compound, symmetry, theory, result
rhombohedral Y3Co8Cu, R3m, r2SCAN, energy of formation 0.0 eV/atom
monoclinic Tl2SrPuS4, P2/m, r²SCAN+rVV10, field gradient Vzz (Sr) 3.67 ×10²¹ V/m²; field gradient's asymmetry (Sr) 0.71; quadrupole coupling size (Sr) 27.1 MHz; highest NQR line (Sr) 4.32 MHz
tetragonal SrFeCoP2, I-4m2, r2SCAN, field gradient Vzz (Sr) -3.77 ×10²¹ V/m²; field gradient's asymmetry (Sr) 0.00; quadrupole coupling size (Sr) 27.8 MHz; highest NQR line (Sr) 4.63 MHz; field gradient Vzz (Fe) -1.31 ×10²¹ V/m²; field gradient's asymmetry (Fe) 0.00
orthorhombic Sc3Au2In2, Cmmm, r2SCAN, states at the Fermi level 0.52 per eV per atom